Simulation summary

* monoclinic Ti<sub>2</sub>WS<sub>4</sub>Se<sub>2</sub> (Cm, no. 8): HSE06+D3(BJ) calculated energy band gap 0.00 eV
* orthorhombic Bi<sub>2</sub>SbS<sub>4</sub> (Imma, no. 74), -1% uniaxial strain along [100]: r2SCAN volume 26.6 Å³ per atom
* InAl6BN8 (P3m1): PET-OMat-S (machine-learned potential) (remark: doubtful: the cell is unstable against strain in DFT) C11 146.3 GPa, C12 301.1 GPa, C13 95.14 GPa, C33 395.6 GPa, C44 74.06 GPa
* Fe6Ga2N (Fm-3m): r2SCAN magnetic moment per atom 1.65 μ_B/atom
* As4Te2S (R-3m): HSE06+D3(BJ) volume 22.5 Å³ per atom
* tetragonal Gd<sub>2</sub>MnIr<sub>4</sub>As<sub>3</sub> (P-4m2, no. 115): r2SCAN isotropic aggregate V<sub>S</sub> 2.224 km/s, θ<sub>D</sub> from elastic constants 284.9 K
* LiBSe2 (I-42d): MACE-MPA-0 (machine-learned potential) volume 18.1 Å³ per atom
* GdNiSi (I41md): HISS density of electronic states g(E) within roughly 0.2 eV on either side of the Fermi level 0.487 states/eV per atom, spin polarization near E<sub>F</sub> 10.69 %, largest on-site spin moment 7.073 Bohr magnetons
* rhombohedral Ga<sub>7</sub>P<sub>6</sub>Sb (R3m, no. 160): HSE06 (remark: doubtful: it includes the strain energy of another functional's geometry) heat of formation -0.43 eV atom⁻¹
* orthorhombic Ti<sub>3</sub>Co<sub>5</sub> (Cmmm, no. 65), -0.5% uniaxial strain along [001]: PBEsol+DMFT calculated energy band gap 0.00 eV
* tetragonal Rh<sub>3</sub>Ru<sub>5</sub> (I-4m2, no. 119): PET-OMAD-S (machine-learned potential) Hill-averaged shear modulus G<sub>H</sub> 201.1 GPa, E<sub>VRH</sub> 494.4 GPa, C11 527.7 GPa, C12 191.0 GPa, C13 194.6 GPa, C33 523.0 GPa
* monoclinic Ag<sub>2</sub>CuS<sub>2</sub> (P2<sub>1</sub>/c, no. 14), at 4 GPa: PBEsol volume 16.5 Å³ per atom
* orthorhombic TiCuGa<sub>2</sub> (Cmcm, no. 63), on the lattice of ScCuGa2: PBEsol θ<sub>D</sub> from elastic constants 318.0 K
* tetragonal copper(I) telluride (P4/nmm, no. 129): rVV10 heat of formation 0.10 eV atom⁻¹; vs observed: Cu2Te (hexagonal, P6/mmm): formation enthalpy -41.8 kJ/mol (298 K)
* cubic TaIr<sub>2</sub> (Fd-3m, no. 227): PBEsol (remark: without LO-TO splitting) highest-frequency Γ mode without LO–TO splitting 298 cm-1
* tetragonal Sr<sub>5</sub>Ag (P4/mmm, no. 123): r2SCAN heat of formation -0.07 eV atom⁻¹